Relaxed structures from a DFT study of one N2 molecule in amorphous CaMgSi2O6

They can include metastable forms, forms that only their symmetry keeps from distorting, and reference structures, such as a clean host or a free molecule. Many lattices were held, and may come from another functional. Learned potentials proposed many of the starting structures, and made any amorphous part.

A cell of the film with one added N2 (11 Ca, 11 Mg, 2 N, 66 O and 22 Si atoms), relaxed in r2SCAN+rVV10:
112
Lattice="11.9665 0.1064 -0.1152 0.1009 10.9132 -0.0262 -0.1137 -0.0254 11.558" pbc="T T T"
Ca 3.436 1.002 0.123
Ca 7.095 3.662 0.088
O 10.805 7.558 0.072
O 8.814 1.512 0.385
N 11.815 2.591 0.407
O 2.073 6.449 0.73
Si 10.325 8.96 0.714
O 5.45 2.069 1.082
O 8.803 5.025 1.103
Si 5.1 8.809 1.159
Si 1.149 9.77 1.213
O 3.17 3.266 1.255
O 4.409 10.248 1.44
O 11.541 9.689 1.506
O 1.64 0.302 1.647
O 5.626 4.65 1.678
O 4.266 7.549 1.68
Si 4.713 3.339 1.798
O 9.155 8.701 1.815
Mg 5.928 0.416 1.895
O 6.538 9.035 1.916
Si 8.946 1.437 2.041
Si 2.691 7.18 2.028
O 1.972 8.688 2.163
O 7.865 0.183 2.364
O 8.244 2.868 2.454
Ca 1.425 2.368 2.587
Si 8.962 4.395 2.565
Si 7.96 9.429 2.59
O 10.315 1.164 2.741
O 10.54 4.211 2.96
O 2.512 6.419 3.395
O 4.786 3.196 3.47
Mg 6.128 4.897 3.65
Ca 3.077 10.178 3.649
O 5.372 0.62 3.79
O 8.214 5.091 3.83
O 7.853 9.184 4.15
O 2.922 1.569 4.231
Si 4.501 1.854 4.362
O 5.906 6.636 4.367
O 0.359 2.742 4.462
Si 11.047 3.802 4.463
O 4.679 8.947 4.623
Ca 10.704 0.849 4.948
Mg 6.254 10.1 4.855
Mg 2.071 7.199 5.048
O 11.478 5.198 5.207
Ca 7.999 7.104 5.175
O 9.915 3.046 5.345
Si 5.018 7.534 5.327
O 1.995 9.071 5.318
O 6.384 4.162 5.5
O 0.866 0.521 5.77
Mg 8.312 4.003 5.791
O 4.846 2.102 5.922
Mg 1.785 2.195 5.854
O 11.46 9.541 5.878
O 3.769 6.756 6.04
O 1.901 4.197 6.285
Si 1.042 9.932 6.286
Si 0.616 5.152 6.514
O 9.357 8.108 6.487
Si 5.962 3.083 6.606
O 6.104 7.976 6.556
O 9.4 10.884 6.591
O 1.082 6.673 6.681
O 6.346 10.568 6.717
Mg 3.546 4.999 6.884
Si 10.136 9.464 6.869
O 7.348 2.434 7.115
O 8.681 5.172 7.368
Si 5.754 9.283 7.509
Mg 7.755 0.562 7.606
O 2.406 1.858 7.737
O 5.016 3.849 7.72
O 11.741 4.825 7.759
O 4.182 9.324 7.827
O 1.501 9.824 7.864
Ca 10.377 6.96 8.085
Ca 2.599 7.709 8.094
O 10.677 9.198 8.373
Mg 3.094 0.038 8.524
O 11.752 1.94 8.544
Ca 9.709 2.948 8.623
O 6.404 5.843 8.706
Si 7.982 5.427 8.846
O 3.723 5.728 8.773
Si 1.356 2.091 8.946
O 6.593 9.334 8.924
Si 5.122 4.918 9.016
O 8.644 0.891 9.371
Si 0.296 4.8 9.448
Ca 11.938 10.623 9.441
O 1.475 3.644 9.642
O 0.945 6.271 9.649
O 8.805 6.589 9.602
O 8.102 4.076 9.743
O 4.563 0.068 9.979
O 1.848 0.969 10.022
O 10.955 4.667 10.209
Si 5.84 9.928 10.243
O 5.076 4.177 10.421
Si 8.465 0.28 10.833
Ca 3.008 4.885 11.043
O 5.309 8.651 11.127
O 7.036 10.664 11.132
Mg 9.656 5.83 11.189
Mg 0.623 7.328 11.234
O 1.112 9.253 11.221
O 9.659 10.015 11.153
N 11.354 1.735 11.314

A cell of the film with one added N2 (11 Ca, 11 Mg, 2 N, 66 O and 22 Si atoms), relaxed in r2SCAN+rVV10:
112
Lattice="11.9665 0.1064 -0.1152 0.1009 10.9132 -0.0262 -0.1137 -0.0254 11.558" pbc="T T T"
O 10.779 7.577 0.037
Ca 7.162 3.713 0.051
Ca 3.267 1.046 0.283
O 8.837 1.557 0.342
O 2.009 6.433 0.714
Si 10.306 8.982 0.68
O 5.407 2.155 1.074
O 8.849 5.074 1.062
Si 5.063 8.824 1.182
O 3.268 3.612 1.283
Si 1.133 9.72 1.271
O 11.517 9.634 1.536
O 4.392 10.268 1.478
O 1.661 0.205 1.704
O 5.838 4.711 1.7
O 4.215 7.539 1.664
O 9.088 8.755 1.729
Si 4.812 3.49 1.774
Mg 5.869 0.487 1.856
O 6.5 8.992 1.936
Si 8.917 1.457 2.003
Si 2.655 7.144 2.002
O 7.781 0.228 2.26
O 1.912 8.6 2.272
O 8.269 2.918 2.407
Si 9.008 4.434 2.517
Si 7.917 9.488 2.538
O 10.214 1.072 2.764
O 10.586 4.24 2.903
Ca 2.127 3.869 3.275
O 2.476 6.229 3.323
O 4.76 3.375 3.48
Mg 6.251 4.996 3.653
Ca 2.925 10.379 3.673
O 5.419 0.772 3.761
O 8.295 5.145 3.802
N 11.626 7.588 3.85
N 10.519 7.493 3.852
O 7.867 9.302 4.113
O 2.989 1.765 4.304
O 5.941 6.746 4.307
Si 4.571 1.988 4.377
O 0.46 2.787 4.364
Si 11.098 3.763 4.38
O 4.659 9.059 4.533
Mg 6.247 10.206 4.814
Ca 10.736 0.823 4.88
Mg 2.038 7.251 4.935
Ca 8.046 7.218 5.101
O 11.539 5.153 5.158
Si 5.029 7.653 5.242
O 9.966 3.023 5.265
O 2.037 9.078 5.395
O 6.485 4.279 5.509
O 0.921 0.519 5.715
Mg 8.429 4.072 5.76
Mg 1.789 2.19 5.863
O 4.973 2.209 5.923
O 3.778 6.829 5.91
O 11.489 9.571 5.909
O 2.043 4.269 6.042
Si 1.065 9.965 6.32
Si 0.706 5.138 6.428
O 6.078 8.091 6.498
O 9.381 8.155 6.491
Si 6.07 3.194 6.613
O 1.11 6.673 6.604
O 9.439 10.926 6.597
O 6.373 10.658 6.691
Mg 3.649 5.085 6.805
Si 10.157 9.507 6.897
O 7.448 2.535 7.12
O 8.79 5.223 7.342
Si 5.744 9.387 7.477
Mg 7.788 0.636 7.568
O 5.09 3.937 7.716
O 11.92 4.74 7.684
O 2.322 1.929 7.77
O 4.168 9.459 7.768
Ca 2.637 7.8 7.949
O 1.496 9.887 7.902
Ca 10.466 6.973 8.033
O 10.708 9.218 8.391
Mg 3.085 0.105 8.598
O 6.471 5.959 8.594
O 11.707 1.939 8.687
Ca 9.702 2.978 8.696
O 3.778 5.836 8.68
Si 8.041 5.533 8.784
O 6.529 9.389 8.919
Si 1.314 2.108 9.026
Si 5.191 5.055 8.972
O 8.61 0.93 9.354
Si 0.332 4.804 9.407
O 8.857 6.7 9.53
Ca 11.944 10.622 9.524
O 0.962 6.285 9.597
O 1.489 3.659 9.712
O 8.12 4.21 9.729
O 4.517 0.112 10.061
O 1.843 0.977 10.065
O 10.933 4.721 10.084
Si 5.802 9.968 10.264
O 5.148 4.377 10.408
Si 8.464 0.309 10.813
Ca 3.033 4.995 10.945
Mg 9.645 5.863 11.114
O 5.278 8.681 11.145
O 9.703 10.075 11.119
O 7.042 10.675 11.123
Mg 0.587 7.325 11.189
O 1.113 9.208 11.273

A cell of the film with one added N2 (11 Ca, 11 Mg, 2 N, 66 O and 22 Si atoms), relaxed in r2SCAN+rVV10:
112
Lattice="11.9665 0.1064 -0.1152 0.1009 10.9132 -0.0262 -0.1137 -0.0254 11.558" pbc="T T T"
Ca 7.158 3.584 0.076
O 10.757 7.461 0.115
Ca 3.277 0.917 0.326
O 8.775 1.437 0.421
N 11.794 2.272 0.463
O 1.995 6.312 0.764
Si 10.281 8.857 0.777
O 5.417 2.034 1.121
O 8.836 4.925 1.099
N 0.392 2.812 1.284
O 3.288 3.495 1.308
Si 5.054 8.691 1.259
Si 1.12 9.601 1.322
O 11.504 9.544 1.586
O 4.398 10.143 1.552
O 5.849 4.601 1.731
O 1.668 0.078 1.752
Si 4.827 3.377 1.811
O 4.19 7.418 1.75
Mg 5.868 0.37 1.918
O 9.106 8.608 1.871
O 6.506 8.833 1.988
Si 8.879 1.336 2.082
Si 2.623 7.024 2.062
O 1.877 8.476 2.325
O 7.771 0.084 2.351
O 8.232 2.798 2.493
Si 8.97 4.319 2.573
Si 7.901 9.338 2.635
O 10.198 0.983 2.82
O 10.544 4.132 2.969
Ca 2.046 3.74 3.23
O 2.419 6.108 3.38
O 4.779 3.271 3.513
Mg 6.227 4.897 3.695
Ca 2.901 10.273 3.736
O 5.393 0.662 3.822
O 8.266 5.054 3.848
O 7.816 9.16 4.208
O 2.966 1.696 4.309
Si 4.55 1.897 4.411
O 0.418 2.701 4.444
O 5.918 6.64 4.37
Si 11.069 3.703 4.453
O 4.635 8.95 4.618
Ca 10.758 0.757 4.932
Mg 6.219 10.106 4.89
Mg 2.074 7.106 5.022
O 11.524 5.12 5.176
Ca 7.999 7.08 5.243
Si 5.015 7.543 5.316
O 9.958 2.96 5.359
O 2.005 8.938 5.418
O 6.456 4.175 5.556
O 0.97 0.397 5.714
Mg 8.392 3.971 5.81
Mg 1.782 2.101 5.895
O 11.468 9.503 5.936
O 4.933 2.114 5.966
O 3.776 6.704 5.99
O 1.995 4.173 6.127
Si 1.058 9.85 6.343
Si 0.665 5.062 6.48
O 9.362 8.093 6.537
O 6.066 7.972 6.573
O 9.432 10.869 6.65
Si 6.039 3.09 6.659
O 1.097 6.586 6.678
O 6.354 10.543 6.773
Mg 3.61 4.965 6.884
Si 10.144 9.442 6.934
O 7.417 2.428 7.167
O 8.73 5.183 7.349
Mg 7.769 0.534 7.631
Si 5.726 9.266 7.551
O 11.848 4.669 7.724
O 2.325 1.817 7.8
O 5.072 3.836 7.77
O 4.148 9.336 7.827
O 1.482 9.785 7.93
Ca 2.605 7.69 8.044
Ca 10.443 6.909 8.073
O 10.696 9.152 8.43
Mg 3.169 10.91 8.605
O 11.706 1.834 8.693
Ca 9.69 2.842 8.736
O 6.447 5.866 8.669
Si 8.022 5.437 8.821
O 3.756 5.724 8.756
Si 1.31 2.01 9.047
Si 5.175 4.947 9.033
O 6.502 9.256 8.996
O 8.578 0.806 9.433
Si 0.295 4.708 9.442
O 0.915 6.193 9.643
O 8.854 6.584 9.581
Ca 11.941 10.53 9.575
O 1.47 3.57 9.715
O 8.108 4.093 9.736
O 1.835 0.894 10.106
O 4.582 10.89 10.091
O 10.92 4.591 10.151
Si 5.766 9.835 10.335
O 5.136 4.251 10.46
Si 8.418 0.183 10.893
Ca 3.018 4.872 10.992
Mg 9.634 5.749 11.169
O 5.24 8.549 11.214
O 9.634 9.937 11.22
O 6.992 10.557 11.2
Mg 0.561 7.212 11.253
O 1.099 9.095 11.321

A cell of the film (11 Ca, 11 Mg, 66 O and 22 Si atoms), relaxed in r2SCAN+rVV10:
110
Lattice="11.9665 0.1064 -0.1152 0.1009 10.9132 -0.0262 -0.1137 -0.0254 11.558" pbc="T T T"
Ca 7.139 3.639 0.048
O 10.75 7.496 0.063
Ca 3.238 0.973 0.3
O 8.803 1.481 0.362
O 1.994 6.371 0.72
Si 10.267 8.89 0.724
O 5.387 2.083 1.087
O 8.822 4.984 1.055
Si 5.036 8.757 1.218
O 3.249 3.543 1.294
Si 1.092 9.655 1.286
O 4.371 10.204 1.514
O 11.479 9.572 1.552
O 1.629 0.137 1.716
O 5.82 4.644 1.701
O 4.182 7.479 1.71
Si 4.796 3.422 1.782
O 9.078 8.641 1.803
Mg 5.864 0.416 1.87
Si 8.898 1.385 2.023
Si 2.616 7.084 2.018
O 6.483 8.92 1.953
O 7.777 0.14 2.29
O 1.865 8.533 2.286
O 8.243 2.844 2.429
Si 8.985 4.363 2.519
Si 7.898 9.398 2.579
O 10.205 1.023 2.774
O 10.564 4.168 2.895
Ca 2.105 3.808 3.282
O 2.421 6.168 3.339
O 4.749 3.316 3.488
Mg 6.236 4.938 3.653
Ca 2.894 10.317 3.69
O 5.412 0.713 3.779
O 8.281 5.091 3.8
O 7.827 9.214 4.153
O 2.975 1.712 4.303
O 5.925 6.683 4.324
Si 4.558 1.93 4.385
O 0.437 2.743 4.386
Si 11.083 3.738 4.383
O 4.638 8.994 4.567
Mg 6.225 10.147 4.843
Ca 10.744 0.791 4.883
Mg 2.079 7.163 4.979
O 11.537 5.156 5.114
Ca 8.009 7.13 5.169
O 9.966 3.002 5.288
Si 5.021 7.589 5.268
O 2.013 8.992 5.387
O 6.468 4.214 5.511
O 0.941 0.442 5.689
Mg 8.407 4.013 5.765
Mg 1.773 2.132 5.865
O 4.951 2.152 5.935
O 3.783 6.75 5.942
O 11.469 9.522 5.89
O 2.012 4.215 6.052
Si 1.05 9.891 6.307
Si 0.677 5.098 6.42
O 6.068 8.024 6.526
O 9.363 8.114 6.487
Si 6.053 3.136 6.622
O 1.109 6.621 6.625
O 9.43 10.891 6.595
O 6.358 10.59 6.725
Mg 3.617 5.01 6.836
Si 10.143 9.466 6.883
O 7.432 2.475 7.129
O 8.731 5.209 7.321
Si 5.724 9.318 7.505
Mg 7.777 0.575 7.58
O 5.08 3.883 7.728
O 11.872 4.696 7.667
O 2.303 1.865 7.769
O 4.145 9.391 7.777
O 1.474 9.824 7.894
Ca 10.437 6.935 8.033
Ca 2.612 7.737 7.988
O 10.689 9.178 8.381
Mg 3.059 0.043 8.598
O 6.436 5.917 8.627
O 11.685 1.873 8.675
Ca 9.672 2.896 8.712
O 3.746 5.764 8.707
Si 8.009 5.483 8.784
Si 1.289 2.048 9.021
Si 5.166 4.994 8.992
O 6.492 9.309 8.954
O 8.579 0.844 9.38
Si 0.289 4.743 9.393
O 8.841 6.634 9.539
Ca 11.927 10.559 9.527
O 0.905 6.228 9.602
O 1.457 3.606 9.69
O 8.085 4.145 9.709
O 4.472 0.036 10.078
O 1.817 0.925 10.069
O 10.898 4.631 10.077
Si 5.758 9.896 10.291
O 5.12 4.303 10.422
Si 8.42 0.226 10.842
Ca 3 4.915 10.956
Mg 9.625 5.787 11.118
Mg 0.555 7.259 11.207
O 5.233 8.612 11.177
O 9.63 9.972 11.164
O 6.988 10.617 11.153
O 1.077 9.145 11.286
